{"compound": "isolated neutral Lu–Re atom pair", "system": "lowest state identified, spin-unrestricted SCF", "method": "scalar-relativistic r2SCAN", "net number of unpaired spins (1 Å apart)": 0.00, "net number of unpaired spins (1.1 Å apart)": 0.00, "net number of unpaired spins (1.2 Å apart)": 0.00, "net number of unpaired spins (1.3 Å apart)": 0.00, "net number of unpaired spins (1.4 Å apart)": 0.00, "net number of unpaired spins (1.5 Å apart)": 0.00}